| Compound | System | Theory | Remark | Thermochemical threshold energy at 0 K [eV] |
|---|---|---|---|---|
| the gas-phase dissociative ionization e⁻ + InH2 → InH⁺ + H + 2 e⁻ | - | B2GP-PLYP-D3(BJ)//ωB97X-D3(BJ) | not checked against measurements | 9.25 |
| the gas-phase ion-pair formation e⁻ + ReO2Cl → ReO2⁺ + Cl⁻ + e⁻ | - | ωB97M-V//ωB97X-D3(BJ) | not checked against measurements; a ground state's spin is unsure | 10.54 |
| reaction Zn(SH)(g) + e⁻ → Zn⁺(g) + SH(g) + 2e⁻ | - | B2GP-PLYP-D3(BJ)//ωB97X-D3(BJ) | not checked against measurements | 10.49 |
| the gas-phase dissociative ionization e⁻ + AlI3 → AlI2 + I⁺ + 2 e⁻ | - | r2SCAN-D4//ωB97X-D3(BJ) | not checked against measurements | 13.63 |
| the gas-phase dissociative electron attachment e⁻ + SrF2 → SrF + F⁻ | - | ωB97M-V//ωB97X-D3(BJ) | not checked against measurements | 2.60 |
| gas-phase dissociative electron attachment e⁻ + MoO2(acac)2 → MoO(acac)2⁻ + O | acac: acetylacetonato | B2GP-PLYP-D3(BJ)//ωB97X-D3(BJ) | not checked against measurements; a ground state's spin is unsure | 5.25 |
| dissociative electron ionisation of an isolated InF3(CO) molecule giving neutral InF2(CO), F⁺ and 2 outgoing electrons | - | PBE0-D3(BJ)//ωB97X-D3(BJ) | not checked against measurements | 21.86 |
| gas-phase ion-pair formation e⁻ + AlH3(OMe2) → AlH3⁻ + Me2O⁺ + e⁻ | - | B2GP-PLYP-D3(BJ)//ωB97X-D3(BJ) | not checked against measurements | 10.52 |
| gas-phase dissociative ionization e⁻ + Ir(EtCp)(C2H4)2 → Ir(C2H4)2 + EtCp⁺ + 2 e⁻ | - | ωB97M-V//ωB97X-D3(BJ) | not checked against measurements; a ground state's spin is unsure | 11.71 |
| dissociative electron ionisation of an isolated NbF2Cl molecule giving neutral NbF2, Cl⁺ and 2 outgoing electrons | - | PBE0-D3(BJ)//ωB97X-D3(BJ) | not checked against measurements | 17.34 |
| gas-phase dissociative electron attachment e⁻ + FeCpH → FeCp + H⁻ | - | ωB97M-V//ωB97X-D3(BJ) | not checked against measurements; a ground state's spin is unsure | 2.51 |
| NO + O⁻ channel of DEA to gaseous NO2 | - | r2SCAN-D4//ωB97X-D3(BJ) | not checked against measurements | 2.12 |
| gas-phase dissociative electron attachment e⁻ + Si(iPr)F3 → SiF3⁻ + iPr | - | r2SCAN-D4//ωB97X-D3(BJ) | not checked against measurements | 1.48 |
| gas-phase dissociative electron attachment e⁻ + SnH2Me2 → SnHMe2 + H⁻ | - | B2GP-PLYP-D3(BJ)//ωB97X-D3(BJ) | not checked against measurements | 2.65 |
| dissociative electron ionisation of an isolated MoHF3 molecule giving neutral MoHF2, F⁺ and 2 outgoing electrons | - | PBE0-D3(BJ)//ωB97X-D3(BJ) | not checked against measurements | 22.53 |
| gas-phase ion-pair formation e⁻ + GaMe(hfac) → Ga(hfac)⁻ + CH3⁺ + e⁻ | hfac: hexafluoroacetylacetonato | ωB97M-V//ωB97X-D3(BJ) | not checked against measurements | 9.29 |